MoSSe, 2D sheet / HSEsol (remark: doubtful) / ionization energy 5.8 eV
SnSb2Te4, sheet, +0.75% biaxial strain in its plane / r2SCAN / ionization energy 5.1 eV
Sb2STe2, 2D sheet, +1.2% biaxial strain in its plane / PBE / ionization energy 5.3 eV
GeSe, 2D sheet / PW91 / ionization energy 4.6 eV
ordered Sb2Se1.5Te1.5, 2D sheet / LAK / ionization energy 5.2 eV
gallium selenide GaSe, 2D sheet / r²SCAN+SOC / ionization energy 6.0 eV
platinum sulfide PtS2, 2D sheet / HSE06 / ionization energy 7.1 eV
ScSbSe2Te, 2D sheet / PBEsol (remark: doubtful) / ionization energy 4.7 eV
ordered W0.5Mo0.5Se2, 2D sheet / PBEsol / ionization energy 5.2 eV
HfSeTe, 2D sheet / rSCAN / ionization energy 5.0 eV
molybdenum telluride MoTe2, 2D sheet / HSE06 / ionization energy 5.2 eV
Ga2SeS, sheet, +2% biaxial strain in its plane / r2SCAN / ionization energy 6.2 eV